Simulation summary

Formula	Symmetry	Method	Cohesive energy by diffusion Monte Carlo [eV per atom]	experimental value
Sb2O3	Fd-3m	diffusion Monte Carlo on cohesion (with LDA's fixed nodes)	4.14	Sb2O3 (phase not stated): cohesive energy = 4.0547 eV per atom (0 K)
baghdadite (Ca$_3$ZrSi$_2$O$_9$)	-	diffusion Monte Carlo on cohesion (with LDA's fixed nodes)	6.466	-
MgSeO$_3$	Pnma	diffusion Monte Carlo on cohesion (with LDA's fixed nodes)	4.17	-
1T-GeS$_2$	P$\bar{3}$m1	diffusion Monte Carlo on cohesion (with LDA's fixed nodes)	3.49	GeS2 (phase not stated): cohesive energy = 3.63 eV per atom (heats of formation)
cyclodecasulfur (S)	C2/c	diffusion Monte Carlo on cohesion (with LDA's fixed nodes)	2.81	S (S8, Fddd): cohesive energy = 2.8896 eV per atom (enthalpy of atomisation at 298 K)
Mg2(BO3)F	Pnma	diffusion Monte Carlo on cohesion (with LDA's fixed nodes)	5.74	-
LiYAsH	P4/nmm	diffusion Monte Carlo on cohesion (with LDA's fixed nodes)	3.90	-
8H-SiC	P6$_3$mc	diffusion Monte Carlo on cohesion (with LDA's fixed nodes)	6.50	SiC (phase not stated): cohesive energy = 1250 kJ/mol
Ca$_3$MgO$_4$	Cmmm	diffusion Monte Carlo on cohesion (with LDA's fixed nodes)	5.38	-
Mg$_2$SeS	P$\bar{4}$m2	diffusion Monte Carlo on cohesion (with LDA's fixed nodes)	3.72	-
NH4AlF4	P42/mbc	diffusion Monte Carlo on cohesion (with LDA's fixed nodes)	4.29	-
MgZrN$_2$	I4$_1$/amd	diffusion Monte Carlo on cohesion (with LDA's fixed nodes)	5.888	-
stibnite Sb2S3	Pnma	diffusion Monte Carlo on cohesion (with LDA's fixed nodes)	3.11	cohesive energy = 3.12 eV per atom (heats of formation)
AgCd$_2$AlTe$_4$	I$\bar{4}$2m	diffusion Monte Carlo on cohesion (with LDA's fixed nodes)	2.69	-
Ba(N$_3$)Cl	P2$_1$/m	diffusion Monte Carlo on cohesion (with LDA's fixed nodes)	4.51	-
alpha-B2O3	P3121	diffusion Monte Carlo on cohesion (with LDA's fixed nodes)	6.68	cohesive energy = 6.4718 eV per atom (hexagonal, 0 K)
Ba$_2$S$_3$	C2/m	diffusion Monte Carlo on cohesion (with LDA's fixed nodes)	4.38	-
RbScHBP$_2$O$_9$	P$\bar{1}$	diffusion Monte Carlo on cohesion (with LDA's fixed nodes)	5.67	-
bridgmanite (MgSiO3)	Pnma	diffusion Monte Carlo on cohesion (with LDA's fixed nodes)	5.84	-
BaSeF	Cmce	diffusion Monte Carlo on cohesion (with LDA's fixed nodes)	4.66	-
Li$_9$NS$_3$	Pm$\bar{3}$m	diffusion Monte Carlo on cohesion (with LDA's fixed nodes)	3.32	-
Na$_2$BaS$_2$	P$\bar{3}$m1	diffusion Monte Carlo on cohesion (with LDA's fixed nodes)	3.73	-
ZrS$_2$Br$_2$	C2/m	diffusion Monte Carlo on cohesion (with LDA's fixed nodes)	4.309	-
Ba2Ca2As2O	I4/mmm	diffusion Monte Carlo on cohesion (with LDA's fixed nodes)	4.23	-
chalcopyrite BeSnAs2	I-42d	diffusion Monte Carlo on cohesion (with LDA's fixed nodes)	3.42	-
SbSiTe3	R-3	diffusion Monte Carlo on cohesion (with LDA's fixed nodes)	3.006	-
chalcopyrite MgSiAs$_2$	-	diffusion Monte Carlo on cohesion (with LDA's fixed nodes)	3.40	-
chalcopyrite BeSiAs$_2$	I$\bar{4}$2d	diffusion Monte Carlo on cohesion (with LDA's fixed nodes)	3.76	-
Ba$_3$As$_{14}$	P2$_1$/c	diffusion Monte Carlo on cohesion (with LDA's fixed nodes)	3.24	-
cristobalite-type BPO$_4$	I$\bar{4}$	diffusion Monte Carlo on cohesion (with LDA's fixed nodes)	5.96	-
KLiSe	P4/nmm	diffusion Monte Carlo on cohesion (with LDA's fixed nodes)	3.15	-
lithium aluminum selenide	Pna2_1, No. 33	diffusion Monte Carlo on cohesion (with LDA's fixed nodes)	3.90	-